At the r2SCAN meta-GGA level, an N dangling bond + H, backed by two Si, near the interface of Si$_3$N$_4$ on polar GaN faces (3.3 Å into amorphous Si$_3$N$_4$ from interface 1 (Ga face, (0001), of GaN)) (remark: one site in one model; a lower structure may be missing; a form with H as a separate proton is probably lower; not checked against measurements) shows a detachment energy of hydrogen as a free atom, with the charge state staying at 0 of 4.70 eV and a binding energy of H in the p-type limit (E$_F$ at the GaN VBM, free-atom reference, positive if bound) of 4.70 eV.
According to HSE06 hybrid DFT, (V_N + H) near the interface of GaN(0001) with overlying Al$_2$SiO$_5$ (depth 1.5 Å in the GaN, Ga-polar (0001) face against Al$_2$SiO$_5$, interface 1) (remark: one site in one model; includes a wider rearrangement of the stack; its depth differs with its charge; not checked against measurements) has a detachment energy of hydrogen as a free atom, with the charge state staying at -1 of 1.88 eV and a detachment energy of hydrogen as a free atom, with the charge state staying at -2 of 2.39 eV.
According to r2SCAN meta-GGA, N_O with added H near the a-Al$_2$O$_3$/a-InGaZnO$_4$ interface (d$_{int}$ = 0.2 Å (in a-InGaZnO$_4$, from interface #1)) (remark: one site in one model; includes a wider rearrangement of the stack; its depth differs with its charge; the passivant doesn't stay bonded at the defect; not checked against measurements) has a detachment energy of hydrogen as a free atom, with the charge state staying at +5 of 3.24 eV and a detachment energy of hydrogen as a free atom, with the charge state staying at +4 of 3.87 eV.
At the HSE06 hybrid DFT level, C on Ga's site with added H near the interface of Al2O3 on GaN(0001) (depth 5.9 Å in the GaN, Ga-polar (0001) face against Al$_2$O$_3$, interface 1) (remark: one site in one model; the passivant doesn't stay bonded at the defect; not checked against measurements) shows a detachment energy of hydrogen as a free atom, with the charge state staying at +2 of 4.45 eV, a detachment energy of hydrogen as a free atom, with the charge state staying at +1 of 2.40 eV, a binding energy of H in the p-type limit (E$_F$ at the GaN VBM, free-atom reference, positive if bound) of 4.45 eV and an energy cost of removing the bound H as a free atom with E$_F$ at mid-gap of GaN of 3.03 eV.
At the HISS level, C_O with added H near the a-Al$_2$O$_3$/a-InGa$_3$Zn$_2$O$_8$ interface (d$_{int}$ = 1.8 Å (in a-InGa$_3$Zn$_2$O$_8$, from interface #1)) (remark: one site in one model; includes a wider rearrangement of the stack; an unsure charge correction; its depth differs with its charge; not checked against measurements) shows an E$_{bind}$ of H (isolated-atom reference, positive = stable against loss of the atom), E$_F$ at the amorphous InGa$_3$Zn$_2$O$_8$ CBM of 2.38 eV.
According to r2SCAN meta-GGA, oxygen-vacancy–hydrogen complex near the interface of an amorphous ZrO$_2$ film on amorphous Al$_2$O$_3$ (d$_{int}$ = 5.2 Å (in a-Al$_2$O$_3$, from interface #1)) (remark: one site in one model; not checked against measurements) has a detachment energy of hydrogen as a free atom, with the charge state staying at 0 of 2.14 eV.